Simulation summary

| crystal | space group | case | theory | remark | calculated band gap [eV] | measured |
|---|---|---|---|---|---|---|
| HfZr2 | No. 189 | - | hybrid DFT (HSE06) | - | 0.0 | HfZr2 (phase not stated): band gap 0 eV (a metal, no gap) |
| Ti2Mo2S5Te3 | No. 156 | +2.25% uniaxial strain along [1-100], other dimensions held | HSE12s | - | 0.0 | - |
| double perovskite strontium aluminum tantalate | No. 225 | +2.4% uniaxial strain along [001], other dimensions held | DFT (LDA) | - | 3.5 | - |
| MoPtSe4 | P-6m2 | - | mBEEF | - | 0.0 | - |
| Rb2CaCd2O4 | No. 12 | - | DSH | - | 3.9 | - |
| KLaTi2O6 | No. 123 | - | DD-r2SCANH | - | 3.6 | - |
| Ca2Pd3Sb | No. 166 | - | LDA (VWN) | - | 0.0 | - |
| RbCdBiF6 | No. 149 | - | DFT (r2SCAN) | - | 5.0 | - |
| Ta5Ru | C2/m | -3% uniaxial strain along [010] | hybrid DFT (HSE06) | - | 0.0 | - |
| AlBN2 | No. 8 | +1% biaxial strain in the (100) plane, other dimensions held | MN15 | - | 5.7 | - |
| BaY | No. 164 | - | WC | - | 0.0 | - |
| Al2B2P3As | No. 156 | +3% shear strain between [0001] and [11-20] | DFT (LDA) | - | 0.0 | - |
| indium sulfide | No. 12 | +3% biaxial strain in the (001) plane | CAM-B3LYP+SOC | - | 4.3 | unstrained In2S3 (β, I41/amd): band gap 2.1 eV (indirect) |
| Cs2NaInBr4 | P2/m | - | DFT (LDA) | - | 2.7 | - |
| Ca3Zn3BiSb2H3 | No. 146 | - | DSH | - | 1.5 | - |
| CoNi3Si8 | Pm-3m | -1.5% uniaxial strain along [110] | HISS | - | 0.0 | - |
| ZrSn2S4Se2 | No. 156 | at 3 GPa | HSE06+D3(BJ) | - | 0.9 | - |
| CoNbO3 | No. 148 | - | revPBE0 | - | 2.4 | - |
| Cs2AgGaCl6 | No. 225 | - | hybrid DFT (HSE06) | - | 2.4 | - |
| RbBa2TaO5 | Immm | -1.6% biaxial strain in the (010) plane | DFT-PBEsol | - | 3.5 | - |
| Ga2AlInAs3Sb | No. 8 | +1% biaxial strain in the (100) plane | GW (G0W0@HSE06) | - | 1.0 | - |
| FeNi3Al4 | No. 123 | - | DFT (LDA) | - | 0.0 | - |
| Pb2SnSTe2 | P3m1 | -1.6% biaxial strain in the (0001) plane | r2SCAN+rVV10 | - | 0.3 | - |
| Zn4Se3Te | Cm | - | GW (G0W0@r2SCAN) | - | 2.2 | - |
| ordered Hf0.5Zr0.5S2 | No. 10 | - | CAM-B3LYP | - | 4.4 | - |
| TaSn3S4Se4 | No. 156 | - | DFT (LDA) | - | 0.0 | - |
| Ba3SiSe4O | No. 160 | - | DD-r2SCANH | - | 4.2 | - |
| Li2SrCaBi2 | No. 164 | - | PBE0 | - | 1.4 | - |
| Pb3ZnSeTe3 | No. 8 | - | hybrid DFT (HSE06) | doubtful: the k-points may have missed a band edge, or a crossing of bands | 1.2 | - |
| TaPt2SSe5 | No. 156 | -0.8% biaxial strain in the (0001) plane | rVV10 | - | 0.0 | - |
| In5P2As2Sb | No. 119 | - | DFT (r2SCAN) | - | 0.2 | - |
| AgNaSn2Cl6 | No. 146 | - | DFT-PBEsol | - | 2.8 | - |